| crystal | system | theory | remark | free-to-bound emission linewidth at 0 K (hole capture in charge state 0) [eV] |
|---|---|---|---|---|
| monoclinic HfO2 | nitrogen interstitial, M_tot = 0 μ_B at q = +1, M_tot = 1 μ_B at q = 0, metastable state at q = 0 | DD-r2SCAN | depends on the cell's size; the host also self-traps holes; such values missed their lab check | 0.55 |